Crystal & System & Functional & Remark & Result \\
\hline
otherwise unpassivated AlSb(110) surface & reaction AsH2C(CH3)3(g) + CH3* → AsHC(CH3)3* + CH4(g) (exchange with a surface group; the molecule's H atom bonds to the surface group's C atom, and the rest of the molecule stays on the surface) at a surface Al atom, a neighbouring Sb bears H, 1.61 nm² cell & rev-vdW-DF2//r²SCAN+rVV10 & not checked against measurements & energy of adsorption before reaction, with negative values for bound states -1.05 eV; reaction energy from separated reactants to separated products -0.82 eV; E(adsorbed products) − E(separated reactants), before desorption -1.00 eV; E_des (product) 0.19 eV \\
otherwise H-covered Si(001)-2×1 with rebonded SB steps & reaction B2H6(g) → BH3* + BH3(g) (dissociative adsorption) at two neighbouring rebonded atoms at a step's foot (bare Si and bare Si), 4.73 nm² cell & rev-vdW-DF2//r²SCAN+rVV10 & not checked against measurements & energy of adsorption before reaction, with negative values for bound states -0.26 eV \\
otherwise clean InN(11-20) & reaction H2(g) + C2H5* → H* + C2H6(g) (exchange with a surface group; the molecule's H atom bonds to the surface group's C atom, and the rest of the molecule stays on the surface) at a surface In atom, a neighbouring N bears H, 1.40 nm² cell & RPBE//r²SCAN+rVV10 & not checked against measurements & energy of adsorption before reaction, with negative values for bound states 0.07 eV; reaction energy from separated reactants to separated products -0.50 eV; E(adsorbed products) − E(separated reactants), before desorption -0.25 eV; E_des (product) -0.24 eV \\
amorphous Si₃N₄ surface bearing 4.3 fluorine atoms and 4.3 NH groups per square nanometer & etch step (*N)SiF3 + ClF3(g) → *N(ClF2) + SiF4(g) (ClF3 breaking the last Si-N back bond; once the site has reacted with 2 HF), at the Si that starts bonded to F at 1.57, F at 1.58, F at 1.58 and N at 1.67 Å, whose 1.67 Å bond breaks, 1.16 nm² cell & HSE06-D3(BJ)//r²SCAN+rVV10 & not checked against measurements; one patch of a glass that a learned potential made; one site of one small amorphous model; the surface is metastable, as it has a lower form & energy change on adsorption of the intact reactant (negative if bound) -0.33 eV \\
bare GaSb(110) & etch step *GaCl + HCl(g) → *GaCl-Cl + H (on 1 Sb) (HCl splitting its H-Cl bond; once the site has reacted with 1 HCl), 1.58 nm² cell & HSE06-D3(BJ)//r²SCAN+rVV10 & not checked against measurements & energy change on adsorption of the intact reactant (negative if bound) -0.67 eV \\
hydroxylated monoclinic ZrO₂(-111) with 4.5 bridging OH/nm² & reaction O-Zr(C5H5)(NMe2)2* + O3 → O-Zr(C5H5)(NMe2)(NMeCH2-OOOH)* (oxidant's insertion; following O-H* + ZrCp(NMe2)3 → O-Zr(C5H5)(NMe2)2* + HNMe2; the grafted Zr is bonded to two O of the surface), 1.33 nm² cell & HSE06-D3(BJ)//r²SCAN+rVV10 & not checked against measurements; an electron probably moves on adsorption; the surface has already gained unpaired spins & energy of adsorption before reaction, with negative values for bound states -1.02 eV \\
α-AlF₃(01-12), five-coordinated site & ligand transfer F* + SiHCl(CH3)2 → H* + SiFCl(CH3)2, which hands H to a top Al atom (originally bonded to 5 F), 1.92 nm² cell & RPBE//r²SCAN+rVV10 & not checked against measurements & energy of adsorption before the reaction step (negative if bound) -0.09 eV; reaction energy from the separated reactants to the separated products 0.63 eV; energy of the adsorbed products relative to the separated reactants, before desorption 2.11 eV \\
clean GaN (10-10) & reaction NH3(g) → NH2* + H* (dissociative adsorption; NH2 goes to the B atom and H to the N atom) at two bonded surface atoms (bare B and bare N), 1.32 nm² cell & r²SCAN+rVV10 & not checked against measurements; the adsorbed state is at another site & energy of adsorption before reaction, with negative values for bound states -1.75 eV \\